With r2SCAN with HSE06 band edges, we obtain for a fluorine-for-oxygen substitution (F_O) in SrCa2O3 (P-3m1) (site 1b at 0 0 0.5) a transition level ε(+1/0) measured from the VBM of 4.97 eV and a transition level ε(+1/0) measured down from the CBM of 0.03 eV.
Calculations on a random alloy of Ga0.75B0.25N (P63mc) with r2SCAN yield a formation energy from the elements of -0.63 eV per atom.
With r2SCAN+rVV10 with HSE06 band edges, we obtain for a potassium-for-barium substitution (K_Ba) in NaCl-type BaTe (remark: further charges may be stable) a no-phonon line energy for electron trapping by the defect in charge state 0 of 2.11 eV.
Calculations on the (0001) face of YSc2Mg6 (P6/mmm) (outermost layer a half layer of YSc2, subsurface 6 Mg) with r2SCAN yield a specific surface energy of 1.06 J/m2.
Calculations on a neutral vacant oxygen site (Va_O) in GdBi2O4Cl (P4/mmm) (O-rich) with r2SCAN yield a formation enthalpy of 4.14 eV.
Calculations on the (2-1-14) face of SrIr2O6 (P-31m) (outermost layer SrO (out of SrIr2O2), subsurface 2 O, Ir2O (out of SrIr2O2) and 2 O, from the bulk band edges) with HSE06 yield an ionisation energy of 5.59 eV.
With DD-RSH-CAM, we obtain for a vacant phosphorus site (Va_P) in Sr3P4 (Fdd2) (site 16b at 0.09 0.17 0.99) (remark: further charges may be stable) a transition level ε(+1/0) measured from the VBM of 1.55 eV and a transition level ε(+1/0) measured down from the CBM of 0.05 eV.
Calculations on a vacant silicon site (Va_Si) in Ca2Mg2GeSi (P4mm) with HSE06 (remark: further charges may be stable) yield a transition level ε(+2/+1) measured from the VBM of 0.45 eV, a transition level ε(+2/+1) measured down from the CBM of 0.04 eV, a transition level ε(+1/0) measured from the VBM of 0.48 eV and a transition level ε(+1/0) measured down from the CBM of 0.01 eV.
With r2SCAN, we obtain for the (110) face of LaPtZn3 (Cmcm) (outermost layer Zn, subsurface La) an isotropic part of the surface stress tensor (positive for tension) of 1.3 N/m.
With r2SCAN, we obtain for the (31-42) face of CoSc7Cl12 (R-3) (outermost layer Sc, subsurface CoSc5Cl12) an isotropic part of the surface stress tensor (positive for tension) of 0.6 N/m.
With r2SCAN with HSE06 band edges, we obtain for a cobalt-for-scandium substitution (Co_Sc) in Sc4SeS5 (C2/m) (site 4i at 0.18 0 0.12) a no-phonon line energy for electron trapping by the defect in charge state +1 of 0.71 eV, a lattice relaxation energy for electron capture by the +1 charge state of 0.66 eV, a mean phonon energy E_ph for capture of an electron by the +1 charge state of 27 meV, a lower bound on the Huang–Rhys factor S for electron capture in charge state +1 of 24.4 and a classical electron capture barrier ΔE_b (initial charge +1) of 0.00 eV.
With r2SCAN, we obtain for the (001) face of T′-Nd2CuO4 (I4/mmm) (outermost layer a half layer of CuO2, subsurface Nd) an out-of-plane displacement of outer copper atoms (positive away from the slab centre) of -0.04 Å and an out-of-plane displacement of outer oxygen atoms (positive away from the slab centre) of -0.33 Å.
Calculations on the (10-10) surface of La5Sn3C (P63/mcm) (ending in Sn over La) with r2SCAN yield an isotropic part of the surface stress tensor (positive for tension) of 0.1 N/m.
Calculations on the (110) face of C9H7BrCuN3O2 (P-1) (outermost layer CuH, subsurface H) with r2SCAN+rVV10 yield a specific surface energy of 0.17 J/m2.
With r2SCAN, we obtain for a neutral vacant silicon site (Va_Si) in Mn2RuSi (F-43m) (Si-rich) a formation enthalpy of 2.48 eV.
Calculations on the (131) face of Fe3Pd2Pt (Cmmm) (outermost layer Fe3Pd2Pt, subsurface Fe3Pd2Pt) with r2SCAN yield a local magnetic moment of the topmost Fe atoms of 3.28 Bohr magnetons, a local magnetic moment of the topmost Pd atoms of 0.32 Bohr magnetons and a local magnetic moment of the topmost Pt atoms of 0.39 Bohr magnetons.